Calculated properties

## three-step thermal ALD of Mo on the Mo(110) surface with sequential MoI4, O2 and CH3OH exposures, doses: 10 Pa for 2 s then 100 Pa for 10 s then 100 Pa for 10 s, with 5 s purges
a mean-field microkinetic model on r2SCAN+rVV10//rev-vdW-DF2 (worse than guessing on published processes) results
remark: this model missed its lab check; saturation is unsure, as dense layers rebuild the surface; no growth of Mo, with solid MoO2 favoured; that may be false, as this functional puts deposition too far uphill
net growth per cycle (GPC) of Mo at 100 °C: 0.00 atoms/nm²
net growth per cycle (GPC) of Mo at 200 °C: 0.00 atoms/nm²
net growth per cycle (GPC) of Mo at 300 °C: 0.00 atoms/nm²
net growth per cycle (GPC) of Mo at 400 °C: 0.00 atoms/nm²